Calculated properties

interstitial H at the coincidence interface of C54 TiSi2(001) with N-terminated wurtzite AlN(000-1) (solute density one per 0.79 nm², 4:9 coincidence cell, 0.1° rotation, AlN strained by 2.5% and 1.9%, cell setting with a shortest and c longest) was studied in r²SCAN (remark: not checked against measurements; an idealized interface, with no sites tried inside the AlN; on the faces it's nearly two separate defects; the conductor would break within itself first; the fracture surfaces are metastable; includes a transfer of charge that parted faces wouldn't have), where its fracture-surface segregation energy of an interstitial solute relative to bulk TiSi₂, solute on the AlN side (negative if bound) equals -2.95 eV.